crystal & symmetry & theory & formation energy [eV/atom] & experiment \\
\hline
CrGeAsO6 & P42nm & r2SCAN+U & -1.85 & - \\
Bi2Sb2C3H6Te5Cl2 & P-1 & rev-vdW-DF2 & -0.28 & - \\
Nb2MgO4 & Pnnm & HSE06 hybrid DFT & -2.62 & - \\
TiAl2O5 & Pnnm & r2SCAN meta-GGA & -3.26 & TiAl2O5 (Cmcm): formation enthalpy = -2625.5 kJ/mol (298 K) \\
Cu2Au2SiSe4 & I222 & r2SCAN+D4 & -0.20 & - \\
Ti3O2 & R-3c & r2SCAN meta-GGA & -2.26 & - \\
Nb3TeBr3Cl4 & P3m1 & r2SCAN+rVV10 & -1.32 & - \\
VTiC2 & I41/amd & DFT (PBEsol) & -0.72 & - \\
CrMgLuO4 & Imma & r2SCAN meta-GGA & -3.00 & - \\
CsK4Ba & P-3m1 & r2SCAN meta-GGA & 0.04 & - \\
Pt5SbSe3 & P21 & r2SCAN meta-GGA & -0.37 & - \\
BiPbRh3S2 & R-3m & r2SCAN meta-GGA & -0.42 & - \\
Mn2FeSi & F-43m & r2SCAN meta-GGA & -0.22 & - \\
TiTl2Si3O9 & P63/m & r2SCAN meta-GGA & -2.68 & - \\
In7B6Se6 & R-3 & r2SCAN meta-GGA & -0.34 & - \\
GaOs2ReGe4 & Pnn2 & r2SCAN meta-GGA & -0.03 & - \\
2H delafossite AlCuO2 & - & r2SCAN meta-GGA & -2.29 & - \\
Co4Fe3 & I4/mmm & r2SCAN meta-GGA & -0.19 & - \\
Re2PdO8 & C2 & vdW-DF3-opt2 & -1.41 & - \\
NbS2 & C2/m & r2SCAN+rVV10 & -1.20 & NbS2 (phase not stated): formation enthalpy = -1.23 eV/atom (298.15 K) \\
Mg2Sr2Li5O2F9 & P4mm & r2SCAN meta-GGA & -3.43 & - \\
IrSi2 & Cmce & rev-vdW-DF2 & -0.48 & - \\
Hf2MgH6 & R-3m & r2SCAN meta-GGA & -0.49 & - \\
MoO3 & Ama2 & r2SCAN+U & -1.86 & MoO3 (orthorhombic MoO3 type, Pnma): formation enthalpy = -180.3 kcal/mol (298 K) \\